HSE06 gives MoFr2OBr5 (No. 107) (using the Fr2MoOCl5 cell parameters) a net moment of 0.1 μB/atom.